{"formula": "OH-terminated m-HfO2(-111) (terminal OH: 2.3 nm⁻², bridging OH: 2.3 nm⁻²)", "case": "surface O atom (bonded to H and Hf, and to Hf of the adsorbate; donating an H bond to I; 0.1 Å above the adsorbate-free surface's top heavy atom) beside reacted HfI4 (split into HfI3 (on Hf and O) and I (on Hf)), coverage 0.76 per nm²", "xc": "HSE06 ΔSCF on r2SCAN+rVV10 geometries", "remark": "its lab check passed, but had no case like this; other products may be lower", "O 1s core-level binding energy (CLBE, from the surface's pre-adsorption vacuum level, aligned to one measured peak) [eV]": 536.52, "ΔBE(O 1s) vs. the substrate peak [eV]": 1.32}